Crystal; Symmetry; Case; experiment; Method; Remark; WF [eV]
LaPt3Sb; I4mm, tetragonal; (100)-oriented surface, film thickness 10.4 Å; -; r2SCAN meta-GGA; -; 3.76
CaCuO2; Cmmm, orthorhombic; (110)-oriented surface, film thickness 18.9 Å; -; HSE06 hybrid DFT; -; 6.26
Sc4Pt3Ga; R-3m, rhombohedral; (11-20)-oriented surface, film thickness 4.6 Å; -; HSE06 hybrid DFT; -; 3.64
YbB12; Fm-3m, cubic; (001)-oriented surface, film thickness 3.7 Å; YbB12 (phase not stated): work function 4.2 eV (compact sample, effective value at 1900 K, thermionic emission); TASK; doubtful; 5.99
Co2PtNi2; C2/m, monoclinic; (001)-oriented surface, film thickness 8.1 Å; -; r2SCAN meta-GGA; -; 4.26
Y4N3; I4/mmm, tetragonal; (100)-oriented surface, film thickness 12.2 Å; -; SOGGA; -; 2.30
Y3Au2Zn3; Cmcm; (010) surface, 10.3 Å film; -; HSE12; -; 3.10
Ca6GaAl; I4/mmm; (100) surface, 13.1 Å film; -; vdW-DF-cx; -; 2.11
GdGa2; P6/mmm; (11-20) surface, 6.3 Å film; -; HSE06 hybrid DFT; -; 4.25
TaW2Mo; Imm2; (010) surface, 11.2 Å film; -; vdW-DF3-opt1; -; 4.89
Ti2MoAu; Fm-3m; (110) surface, 8.9 Å film; -; DFT (PBEsol); -; 4.56
YbNi4As2; P4_2/mnm, tetragonal; (001)-oriented surface, film thickness 3.7 Å; -; r²SCAN+rVV10; -; 4.17
Mn3P; Cmcm, orthorhombic; (001)-oriented surface, film thickness 8.6 Å; -; DFT-LDA; "not the ground state; doubtful"; 4.25
ZrAu; P4/nmm, tetragonal; (110)-oriented surface, film thickness 12.4 Å; -; DFT (PBEsol); -; 4.27
CaPtAl2; R3m; (11-20) surface, 4.3 Å film; -; r2SCAN meta-GGA; -; 2.84
Mg2LaAs2; -; slab cut parallel to the (10-11) plane, around 10 Å in thickness, indices relative to the ordered structure's axes, outermost As exchanged for P; -; HSE06 hybrid DFT; -; 4.35